[r2SCAN meta-GGA] Pt5MgScSi2 in P4/mmm: theoretical bandgap energy = 0.00 eV
[r2SCAN meta-GGA] IrCoYGe2 in I-4m2: theoretical bandgap energy = 0.00 eV
[HSE06 hybrid DFT] NpUCl6 in R-3: theoretical bandgap energy = 2.72 eV
[HSE06 hybrid DFT] C9H13NO3 in P2_1: theoretical bandgap energy = 4.60 eV
[HSE06 hybrid DFT] AlInSb2 in R3m: theoretical bandgap energy = 1.17 eV
[HSE06 hybrid DFT] GaCuIrNb in F-43m: theoretical bandgap energy = 0.78 eV
[r2SCAN meta-GGA] PdCaAsO6 in P312: theoretical bandgap energy = 0.00 eV
[HSE06 hybrid DFT] rubidium hexafluoroscandate (Rb3ScF6) in Fm-3m: theoretical bandgap energy = 8.30 eV
[HSE06 hybrid DFT] Sc3SbTe3 in I4_132: theoretical bandgap energy = 0.00 eV
[HSE06 hybrid DFT] Ac2PbBr8 in C2/m: theoretical bandgap energy = 3.96 eV
[HSE06 hybrid DFT] PrAsO4 in I41/a (remark: 4f levels left out): theoretical bandgap energy = 6.22 eV
[r2SCAN meta-GGA] Zn3Pd2Y2 in C2/m: theoretical bandgap energy = 0.00 eV